* tetragonal Sc3ZrO (P4/mmm), (100) face: PET-MAD, on structures that it relaxed and DFT didn't (remark: on the ScZr side of (100), with the saddle 0.30 eV below the gas) dissociative adsorption barrier of gas-phase NH3 (MLIP, on MLIP-relaxed structures) 0.00 eV